First-principles data

crystal; symmetry; case; theory; non-dissociative NH₃ adsorption energy with the r2SCAN functional [eV]
orthorhombic DyCo₂In; #51; (001) facet; r2SCAN; -0.97